r2SCAN+rVV10 gives Sn3GeSe4 in Cm a mean nearest-neighbour (NN) distance of germanium for a coordination number of 3 of 2.587 Å and a mean nearest-neighbour (NN) distance of tin for a coordination number of 3 of 2.741 Å.